## rhombohedral SnGa2CaO6 (space group R-3)
GGA-PBEsol results
remark: doubtful
harmonic mean of the directional hole effective masses: 1.875 m_e

## tetragonal PtRh2Ru (space group I-4m2), neutral platinum on the rhodium site (Pt(Rh)) (site 1 of 2), calculated in a cell of 32 atoms
SOGGA results
D(E) averaged from about 0.4 eV below to about 0.4 eV above EF: 1.243 states/eV per atom

## Pt6Ga8Si (space group R-3), (0001) surface, 10.5 Å film
HSE results
remark: doubtful: it includes the strain energy of another functional's geometry
surface energy per unit area: 1.21 J m⁻²

## orthorhombic La4AsTe3 (space group Cmmm), bromine atom occupying a tellurium lattice site (Br(Te)) (site 2 of 2), 1/12 substitution
HSE results
D(E) averaged from about 0.4 eV below to about 0.4 eV above EF: 0.425 states/eV per atom

## Ga2TeSe, neutral Te vacancy in a sheet, 32-atom cell
r²SCAN results
CBM depth below vacuum: 4.20 eV

## Ba3Fe2InO9 (space group P-3m1), Al substituting for Fe, 1 in 4
r2SCAN+rVV10 results
D(E) averaged from about 0.4 eV below to about 0.4 eV above EF: 0.293 states/eV per atom
spin polarisation near the Fermi level: -19.99 %
total spin moment ms of the cell: 9.867 μ_B
maximum local spin moment: 2.789 μ_B

## rhombohedral Mo3Ti2 (space group R-3m)
MGGAC results
D(E) averaged from about 0.4 eV below to about 0.4 eV above EF: 0.970 states/eV per atom

## monoclinic ordered Sn0.3Ge0.1Si0.6 (space group Cm), neutral vacant silicon site (Vac(Si)) (site 2 of 6), vs. pure elements, 30 atoms/cell
SCAN+rVV10 results
remark: doubtful: it includes the strain energy of another functional's geometry
ΔEf: 1.66 eV

## hexagonal VTa3N4 (space group P-6m2), neutral vanadium on the tantalum site (site 2 of 2), vs. pure elements, 32 atoms/cell
optB86b-vdW results
remark: doubtful: it includes the strain energy of another functional's geometry
ΔEf: 0.05 eV

## AgSnBi (space group F-43m), Hg substituting for Ag, 1 in 8
r²SCAN results
lattice constant a: 6.943 Å
average bond length at the dopant site (8 nearest neighbors): 3.081 Å
per-atom volume change ΔV/V0: 1.687 %

## CdGePAs (space group C2), Sb substituting for Ge, 1 in 10
WC results
remark: doubtful: it includes the strain energy of another functional's geometry
ΔE_sub: 1.02 eV

## Rh4Ni (space group I4/m)
GGA-PBEsol results
V/N: 12.9 A^3/atom

## SiSn (space group C2), neutral Si vacancy (site 1 of 3), 30-atom cell, Sn-rich
GGA-PBEsol results
remark: doubtful: a label or description may not fit the structure that was computed
ΔEf: 1.97 eV

## tetragonal CoBaSi (space group P4/nmm)
PBEsol+DMFT results
largest screened d-shell local moment in the paramagnetic phase: 0.085 μ_B
maximum short-time (τ = 0) d-shell moment: 1.351 μ_B
quasiparticle mass renormalisation: 1.108

## trirutile Ta2ZnO6, molybdenum atom occupying a zinc lattice site (Mo(Zn)), 1/4 substitution
HSE results
lattice constant a: 4.794 Å
cell length c: 9.089 Å
average bond length at the dopant site (6 nearest neighbors): 2.135 Å
per-atom volume change ΔV/V0: 0.960 %

## rhombohedral Pt2Ti2GeSi (space group R3m), neutral platinum on the silicon site (Pt(Si)) (site 1 of 2), vs. pure elements, 48 atoms/cell
SCAN+rVV10 results
remark: doubtful: it includes the strain energy of another functional's geometry
ΔEf: 2.55 eV

## monoclinic Zn4Cu2Y3(110) surface (space group C2/m), film 7.9 angstroms in thickness
HSE results
D(E) averaged from about 0.2 eV below to about 0.2 eV above EF: 0.707 states/eV per atom

## orthorhombic Ga4CaSrO8 (space group Imm2), neutral fluorine at an interstitial site (F(i)), calculated in a cell of 28 atoms
PBEsol+D3(BJ) results
total spin moment ms of the cell: 1 μ_B
maximum local spin moment: 0.410 μ_B

## monoclinic NbS2Br2 (space group C2/m), ultrathin sheet, 2-layer
r2SCAN+D3(BJ) results
ionization energy: 5.81 eV

## K4ZnSb2 (space group R-3m), (11-20) surface, 11.9 Å film
GGA-PBEsol results
theoretical Eg: 0.72 eV

## orthorhombic Ga4InP4Sb (space group Imm2)
r²SCAN results
lattice constant a: 3.985 Å
unit cell dimension b: 20.22 Å
cell length c: 5.647 Å

## rhombohedral BiLaO3 (space group R-3)
HSE results
theoretical minimum direct band gap: 4.308 eV

## orthorhombic NbTaHf2Ge2(100) surface (space group Immm), film 5.7 angstroms in thickness
r2SCAN+SOC results
work function φ: 4.08 eV

## tetragonal MnTi4Te4 (space group I4/m)
r²SCAN results
remark: doubtful: it includes the strain energy of another functional's geometry
energy of mixing ΔE_mix (reference states: Ti5Te4 and Mn5Te4, both in space group I4/m): -64.76 meV atom⁻¹

## Ga6NSbP2As2 (space group Pm)
PET-OMAD-S (machine-learned potential) results
VRH shear modulus G: 38.26 GPa
E_Hill: 97.63 GPa
highest Γ-point phonon frequency of the simulation cell: 517.6 1/cm
Poisson's ratio νH in the Hill approximation: 0.276
empirical Vickers hardness estimate: 5.778 GPa
speed of sound (longitudinal, polycrystalline): 4.883 km s⁻¹

## hexagonal NbS2 (space group P-6m2), ultrathin sheet, 1 layer thick
r2SCAN+D3(BJ) results
cleavage energy: 0.45 J m⁻²

## orthorhombic GaInAg2Sr(010) surface (space group Imm2), film 4.5 angstroms in thickness
rMS-RPBEl results
work function φ: 3.39 eV

## tetragonal CuCa2N2 (space group I4/mmm), silver atom occupying a copper lattice site (Ag(Cu)), 1/9 substitution
HISS results
D(E) averaged from about 0.4 eV below to about 0.4 eV above EF: 0.331 states/eV per atom

## KNiRhCl6 (space group P312), neutral Rh interstitial, 27-atom cell
TM results
remark: doubtful
total spin moment ms of the cell: 5 μ_B
maximum local spin moment: 1.527 μ_B

## MgZn4O5 (space group R3m), N substituting for O (site 4 of 5), 6.67% N
DD-RSH-CAM results
remark: doubtful
theoretical widest gap in the density of states around EF: 2.859 eV
total spin moment ms of the cell: 1 μ_B
maximum local spin moment: 0.574 μ_B
experiment: Zn0.8Mg0.2O (alloy, wurtzite, P63mc): optical gap = 3.75 eV (film, 300 K, nominal composition, Mg fraction 0.1725 by EDX, Tauc plot of absorption)

## SnS (space group P4/nmm), (001) surface, 5.7 Å film
GGA-PBEsol results
CBM depth below vacuum: 3.21 eV
experiment: SnS (Pnma): electron affinity = 3.65 eV (single crystal, 300 K, XPS and IPES)

## trigonal RhLiRb2Br6(11-20) surface (space group P-3m1), film 10.9 angstroms in thickness
r²SCAN results
surface energy per unit area: 0.17 J m⁻²